First-principles data

## hafnium zirconate (HfZrO4) in No. 7, La substitutional on Zr complexed with a Ta substitutional on Hf, polar orthorhombic phase, Hf and Zr in alternate (001) planes, charge -1, spin 1/2, about C1 symmetry, nucleus: O with 1 Hf at 2.07 Å, 2 Zr at 2.19 to 2.20 Å and 1 Ta at 2.30 Å, 2.3 Å from the atom with the most spin
hybrid DFT (HSE06) results
¹⁷O principal hyperfine coupling constant (smallest in magnitude): 2.69 MHz
¹⁷O A-tensor eigenvalue of intermediate magnitude: 4.16 MHz
largest-magnitude principal value of the ¹⁷O hyperfine tensor: -6.25 MHz
core-polarization contribution to the ¹⁷O isotropic hyperfine coupling constant: 1.34 MHz

## cubic yttrium(III) oxide, Ca substitutional on Y complexed with an O monovacancy, charge 0, spin 1/2, on the Y site with 6 O at a mean 2.28 Å, about C1 symmetry, nucleus: O with 4 Y at 2.22 to 2.36 Å, 2.22 Å from the atom with the most spin
hybrid DFT (HSE06) results
¹⁷O principal hyperfine coupling constant (smallest in magnitude): -8.34 MHz
¹⁷O A-tensor eigenvalue of intermediate magnitude: -8.78 MHz
largest-magnitude principal value of the ¹⁷O hyperfine tensor: -17.2 MHz
core-polarization contribution to the ¹⁷O isotropic hyperfine coupling constant: 2.05 MHz

## zircon-type hafnium orthosilicate, La substitutional on Hf complexed with H at an interstitial site, charge -1, spin 1/2, about C1 symmetry, nucleus: O with 1 Si at 1.63 Å, 1 Hf at 2.11 Å and 1 La at 2.50 Å, 1.91 Å from the atom with the most spin
hybrid DFT (HSE06) results
remark: this charge is never the stable one
¹⁷O principal hyperfine coupling constant (smallest in magnitude): -30.6 MHz
¹⁷O A-tensor eigenvalue of intermediate magnitude: -31.3 MHz
largest-magnitude principal value of the ¹⁷O hyperfine tensor: -112 MHz
core-polarization contribution to the ¹⁷O isotropic hyperfine coupling constant: 22.2 MHz

## anatase titania, Co substitutional on Ti, charge +1, spin 1, about Cs symmetry, nucleus: O with 3 Ti at 1.92 to 1.99 Å, 4.22 Å from the atom with the most spin, mean of 2 alike
hybrid DFT (HSE06) results
remark: a lower, rearranged state exists
¹⁷O principal hyperfine coupling constant (smallest in magnitude): -0.69 MHz
¹⁷O A-tensor eigenvalue of intermediate magnitude: -0.74 MHz
largest-magnitude principal value of the ¹⁷O hyperfine tensor: -8.01 MHz
core-polarization contribution to the ¹⁷O isotropic hyperfine coupling constant: 1.91 MHz

## wurtzite zinc(II) oxide, Ag substitutional on Zn complexed with a Na substitutional on Zn, charge -1, spin 1/2, about Cs symmetry, nucleus: O with 3 Zn at 1.94 to 1.95 Å and 1 Ag at 2.26 Å, 2.26 Å from the atom with the most spin, mean of 2 alike
hybrid DFT (HSE06) results
remark: sensitive to the k-mesh
¹⁷O principal hyperfine coupling constant (smallest in magnitude): -8.41 MHz
¹⁷O A-tensor eigenvalue of intermediate magnitude: -8.56 MHz
largest-magnitude principal value of the ¹⁷O hyperfine tensor: -52.1 MHz
core-polarization contribution to the ¹⁷O isotropic hyperfine coupling constant: 12.2 MHz

## tetragonal strontium titanium oxide in No. 140, Tc substitutional on Ti, charge +1, spin 1, about C1 symmetry, nucleus: O with 1 Ti at 1.90 Å, 1 Tc at 2.01 Å and 2 Sr at 2.71 to 2.75 Å, 2.01 Å from the atom with the most spin
hybrid DFT (HSE06) results
remark: some of the distortion may be the host's own
¹⁷O principal hyperfine coupling constant (smallest in magnitude): -1.83 MHz
¹⁷O A-tensor eigenvalue of intermediate magnitude: -1.89 MHz
largest-magnitude principal value of the ¹⁷O hyperfine tensor: 5.93 MHz
core-polarization contribution to the ¹⁷O isotropic hyperfine coupling constant: 3.32 MHz

## sapphire (aluminium oxide), Mg substitutional on Al complexed with a Mg substitutional on Al, charge +1, spin 3/2, about C1 symmetry, nucleus: O with 4 Al at 1.87 to 2.14 Å, 2.46 Å from the atom with the most spin
hybrid DFT (HSE06) results
remark: the ground state is unsure
¹⁷O principal hyperfine coupling constant (smallest in magnitude): -0.35 MHz
¹⁷O A-tensor eigenvalue of intermediate magnitude: 3.81 MHz
largest-magnitude principal value of the ¹⁷O hyperfine tensor: -29.8 MHz
core-polarization contribution to the ¹⁷O isotropic hyperfine coupling constant: 10.4 MHz

## rutile germanium oxide in No. 136, Tc substitutional on Ge, charge +2, spin 1/2, about D2h symmetry, nucleus: O with 3 Ge at 1.88 to 1.93 Å, 3.33 Å from the atom with the most spin, mean of 4 alike
hybrid DFT (HSE06) results
¹⁷O principal hyperfine coupling constant (smallest in magnitude): 0.07 MHz
¹⁷O A-tensor eigenvalue of intermediate magnitude: -0.45 MHz
largest-magnitude principal value of the ¹⁷O hyperfine tensor: -1.01 MHz
core-polarization contribution to the ¹⁷O isotropic hyperfine coupling constant: -0.06 MHz

## A-type lanthanum(III) oxide, Hf substitutional on La complexed with a Sr substitutional on La, charge +1, spin 1/2, about C1 symmetry, nucleus: O with 1 Hf at 2.01 Å and 3 La at 2.52 to 2.81 Å, part of the defect, 2.42 Å from the atom with the most spin
hybrid DFT (HSE06) results
remark: a lower, rearranged state exists
¹⁷O principal hyperfine coupling constant (smallest in magnitude): -4.29 MHz
¹⁷O A-tensor eigenvalue of intermediate magnitude: -5.40 MHz
largest-magnitude principal value of the ¹⁷O hyperfine tensor: -114 MHz
core-polarization contribution to the ¹⁷O isotropic hyperfine coupling constant: 31.6 MHz

## monoclinic HfO2 in P21/c, Sn on Hf's site next to Sn on Hf's site, charge -1, spin 1/2, about C1 symmetry, nucleus: O with 2 Sn at 2.05 to 2.43 Å and 2 Hf at 2.16 to 2.22 Å, 2.43 Å from the atom with the most spin
hybrid DFT (HSE06) results
remark: this charge is never the stable one
¹⁷O principal hyperfine coupling constant (smallest in magnitude): -73.6 MHz
¹⁷O A-tensor eigenvalue of intermediate magnitude: -74.4 MHz
largest-magnitude principal value of the ¹⁷O hyperfine tensor: -89.8 MHz
core-polarization contribution to the ¹⁷O isotropic hyperfine coupling constant: 2.62 MHz

## bixbyite In2O3 in Ia-3, C on O's site, charge +3, spin 1/2, about C1 symmetry, nucleus: O with 4 In at 2.16 to 2.24 Å, 3.35 Å from the atom with the most spin
hybrid DFT (HSE06) results
remark: this charge is never the stable one
¹⁷O principal hyperfine coupling constant (smallest in magnitude): -44.5 MHz
¹⁷O A-tensor eigenvalue of intermediate magnitude: -45.0 MHz
largest-magnitude principal value of the ¹⁷O hyperfine tensor: -69.0 MHz
core-polarization contribution to the ¹⁷O isotropic hyperfine coupling constant: 5.75 MHz

## monoclinic gallia, Ca substitutional on Ga complexed with a Ge substitutional on Ga, charge +1, spin 1/2, on the Ga site with 4 O at a mean 1.84 Å and the Ga site with 6 O at a mean 2.00 Å, about C1 symmetry, nucleus: O with 2 Ga at 1.91 to 2.07 Å and 1 Ca at 2.31 Å, with the most spin
hybrid DFT (HSE06) results
¹⁷O principal hyperfine coupling constant (smallest in magnitude): 71.1 MHz
¹⁷O A-tensor eigenvalue of intermediate magnitude: 74.3 MHz
largest-magnitude principal value of the ¹⁷O hyperfine tensor: -307 MHz
core-polarization contribution to the ¹⁷O isotropic hyperfine coupling constant: 107 MHz

## MgO in Fm-3m, Li on Mg's site next to Li on Mg's site, charge -1, spin 1/2, about C2v symmetry, nucleus: O with 6 Mg at 2.10 to 2.17 Å, 2.78 Å from the atom with the most spin
hybrid DFT (HSE06) results
remark: HSE06, which gave the structure, may spread the hole too far
¹⁷O principal hyperfine coupling constant (smallest in magnitude): 5.33 MHz
¹⁷O A-tensor eigenvalue of intermediate magnitude: 5.36 MHz
largest-magnitude principal value of the ¹⁷O hyperfine tensor: -48.6 MHz
core-polarization contribution to the ¹⁷O isotropic hyperfine coupling constant: 15.2 MHz

## alpha-quartz SiO2 in P3221, Mg on Si's site next to interstitial Na, charge 0, spin 1/2, about C1 symmetry, nucleus: O with 2 Si at 1.62 Å, 4.82 Å from the atom with the most spin
hybrid DFT (HSE06) results
¹⁷O principal hyperfine coupling constant (smallest in magnitude): -5.80 MHz
¹⁷O A-tensor eigenvalue of intermediate magnitude: -5.98 MHz
largest-magnitude principal value of the ¹⁷O hyperfine tensor: -12.8 MHz
core-polarization contribution to the ¹⁷O isotropic hyperfine coupling constant: 1.64 MHz

## rutile stannic oxide, Mo substitutional on Sn, charge +1, spin 1/2, about D2h symmetry, nucleus: O with 3 Sn at 2.06 Å, 3.61 Å from the atom with the most spin, mean of 4 alike
hybrid DFT (HSE06) results
¹⁷O principal hyperfine coupling constant (smallest in magnitude): -0.46 MHz
¹⁷O A-tensor eigenvalue of intermediate magnitude: -1.03 MHz
largest-magnitude principal value of the ¹⁷O hyperfine tensor: -1.20 MHz
core-polarization contribution to the ¹⁷O isotropic hyperfine coupling constant: 0.01 MHz

## m-zirconium oxide, Mg substitutional on Zr complexed with a Ti substitutional on Zr, charge -1, spin 1/2, about C1 symmetry, nucleus: O with 2 Zr at 2.01 to 2.04 Å and 1 Mg at 2.10 Å, 2.71 Å from the atom with the most spin
hybrid DFT (HSE06) results
remark: this charge is never the stable one
¹⁷O principal hyperfine coupling constant (smallest in magnitude): -0.01 MHz
¹⁷O A-tensor eigenvalue of intermediate magnitude: -0.18 MHz
largest-magnitude principal value of the ¹⁷O hyperfine tensor: -20.3 MHz
core-polarization contribution to the ¹⁷O isotropic hyperfine coupling constant: 5.51 MHz